Simulation summary

Compound & Space group & Functional & Energy relative to the composition-weighted average of RbCuTiN$_{2}$ and RbCuTiP$_{2}$ in their P$\bar{4}$m2 forms [meV/atom] \\
\hline
RbCuTiPN & Pmm2 & MACE-MPA-0 (machine-learned potential) & 43.60 \\